Calculated properties

Formula & Symmetry & Theory & ε$_1$ at 633 nm & ε$_2$ at 633 nm \\
\hline
ordered Hf$_{0.75}$Ti$_{0.25}$C & #65 & r²SCAN & 4.1 & 15 \\
AgIn$_4$SnSe$_8$ & #160 & r2SCAN+rVV10 & 8.9 & 2.0 \\
Li$_2$AgSn & #216 & r²SCAN & -4.2 & 1.3 \\
Pd$_2$PtBi & #123 & r²SCAN & 11 & 46 \\
Ba2Pt4SnSb3 & P-4m2 & r²SCAN & -3.4 & 15 \\
Ni$_2$Al$_9$ & #14 & r²SCAN & -11 & 41 \\
Pt$_8$Al$_2$Si & #12 & r²SCAN & -3.0 & 22 \\
Sc$_{12}$Pt$_6$Bi & #204 & r²SCAN & 1.1 & 17 \\
Ba$_3$Ag$_{11}$ & #71 & r²SCAN & -8.4 & 11 \\
SbSe$_2$ & #166 & r2SCAN+rVV10 & 8.4 & 6.1 \\
DyNi4Si & Cmmm & r²SCAN & -7.4 & 17 \\
HfNbCAs & #164 & r²SCAN & 0.35 & 19 \\
Zr$_2$PdPt & #38 & r²SCAN & -1.4 & 19 \\
La$_2$RhCu$_3$ & #25 & r²SCAN & -2.8 & 22 \\
Sr$_2$SiN$_2$ & #64 & r²SCAN & 5.7 & 1.6 \\
Sr$_4$Zn$_3$Sb$_8$ & #121 & r2SCAN+rVV10 & 1.4 & 2.6 \\